Calculated properties

C4H5CdN2O4P (P21/c) by r2SCAN+rVV10 → E_hull 209 meV atom⁻¹, cohesive energy per atom 4.75 eV atom⁻¹, density 2.65 g/cm^3
K₃NaFeCl₆ (C2/c, no. 15) by r2SCAN+U+rVV10 (remark: elastically unstable) → C11 43.2 GPa, C12 15.7 GPa, C13 15.9 GPa, C22 39.6 GPa, C23 13.9 GPa, C33 42.5 GPa
Ag₂In₂Bi (P4/mbm, no. 127) by r2SCAN (remark: metallic, and in good metals electrons carry most of the heat) → ratio of bulk modulus to shear modulus 6.18, longitudinal sound velocity 2.78 km/s, S-wave velocity VS 1.01 km/s, mean sound velocity vm 1.15 km/s, Debye temperature (ΘD) 120 K, minimum phonon thermal conductivity 0.33 W/(m·K)
K₃ClF₂ (Immm, no. 71) by HSE06 → calculated Eg^dir 6.69 eV, calculated band gap with SOC 6.68 eV
Fe₇Ni (Im3̄m, no. 229) by r2SCAN → reflectance at 450 nm 52 %, reflectance at 550 nm 56 %, reflectance at 633 nm 57 %, reflectance at 650 nm 58 %
Ir₅Zn₂GaB₂ (P4/mbm, no. 127) by r2SCAN → electron occupation of the 5d subshell per iridium atom 8.1, band center ε_5d − EF of occupied Ir states -3.25 eV, electron occupation of the 3d subshell per zinc atom 10, band center ε_3d − EF of occupied Zn states -7.26 eV, electron occupation of the 4s subshell per gallium atom 1.1, band center ε_4s − EF of occupied Ga states -8.04 eV
HfZrCo2Zn (Imm2) by r2SCAN → d ln M/d ln V 2.43, bulk modulus B 147 GPa
ordered LaSn₂.₅Ge₀.₅ (I4mm, no. 107) by r2SCAN → unscreened plasma frequency 3.47 eV, root-mean-square Fermi velocity 5.15 ×10⁵ m/s, ρ·λ 23.8 ×10⁻¹⁶ Ω m², lowest free-carrier plasma energy 2.83 eV, largest principal value of ωp 3.75 eV, product of bulk resistivity and mean free path (ρ0λ) along the optimal axis 21.1 ×10⁻¹⁶ Ω m²
Na₃CeSb₂S₆ (C2/m, no. 12) by r2SCAN → volume 23.5 A^3/atom
BaBi₂Te₄ (Cmcm, no. 63) by r2SCAN+rVV10 → bulk modulus 41 GPa
Rb3BrCl2 (Immm) by r2SCAN+rVV10 → Cl NQCC (absolute value) 0.423 MHz, highest Cl NQR frequency 0.242 MHz
GdHIBr (P6₃mc, no. 186) by r2SCAN+rVV10 → volume 24.8 A^3/atom
YTaN2 (Pnma) by r2SCAN → absorption cross section per particle volume (C_abs/V) for a small sphere immersed in water, 400 to 700 nm 18 μm²/μm³, absorption cross section per particle volume (C_abs/V) for a small sphere immersed in water, 700 to 1350 nm 5.1 μm²/μm³
C₂₂H₁₆N₆O₁₀Zn (P1̄, no. 2) by r2SCAN+rVV10 → enthalpy of formation -0.23 eV atom⁻¹
Na2Ir(OH)6 (P-1) by r2SCAN+rVV10 → antiferromagnetic transition temperature 3.4 K, T_ord (mean field) 5.4 K, ΘCW -4.1 K, magnon bandwidth 3.3 meV, maximum magnon velocity v_max 1.8 km/s, lowest magnon velocity 0.36 km/s
RbK₂VO₄ (I4̄2m, no. 121) by r2SCAN + spin-orbit coupling → SOC-induced valence-band spin splitting 0.00 meV, CB spin splitting 0.00 meV
Y₂Co₃Si₅ (C2/c, no. 15) by r2SCAN (remark: metallic, and in good metals electrons carry most of the heat) → ratio of bulk modulus to shear modulus 1.58, longitudinal sound velocity 6.97 km/s, S-wave velocity VS 4.08 km/s, mean sound velocity vm 4.53 km/s, Debye temperature (ΘD) 551 K, minimum phonon thermal conductivity 1.4 W/(m·K)
Na2NiHfO4 (P2/m) by r2SCAN+U shifted to the HSE06 gap → threshold energy for direct absorption of 1 per micrometer 5.21 eV, calculated energy difference ΔE (absorption onset minus band gap) 0.36 eV, threshold energy for direct absorption of 10 per micrometer 5.42 eV, absorption coefficient at 589 nm from direct transitions 0.00 per μm, ideal solar cell efficiency for a 0.5 μm thick absorber with direct absorption only 0.0 %
MoSb₄O₁₂ (I4/mmm, no. 139) by HSE06 → calculated Eg^dir 2.63 eV
LaCo₂AlC (Cmcm, no. 63) by r2SCAN (remark: metallic, and in good metals electrons carry most of the heat) → ratio of bulk modulus to shear modulus 1.52, longitudinal sound velocity 5.19 km/s, S-wave velocity VS 3.07 km/s, mean sound velocity vm 3.40 km/s, Debye temperature (ΘD) 409 K, minimum phonon thermal conductivity 1.0 W/(m·K)
Zr₃Ni₄Si₂ (P6̄2m, no. 189) by r2SCAN → bulk modulus 170 GPa
HgCl₂ (Pnma, no. 62) by r2SCAN + spin-orbit coupling → SOC-induced valence-band spin splitting 0.00 meV, valence-band spin-splitting coefficient α 0.00 eV Å, CB spin splitting 0.00 meV, spin-splitting strength α in the conduction band 0.00 eV Å
CuScS2 (C2/m) by r2SCAN → electron occupation of the 3d subshell per copper atom 9.7, centre of gravity of the occupied Cu 3d states with respect to the top of the valence band -2.06 eV, electron occupation of the 3d subshell per scandium atom 1.7, electron occupation of the 3p subshell per sulfur atom 4.9, centre of gravity of the occupied S 3p states with respect to the top of the valence band -3.61 eV
FeRhSb₆ (C2/m, no. 12) by r2SCAN → D(EF) with spin-orbit interaction 0.05 per eV per atom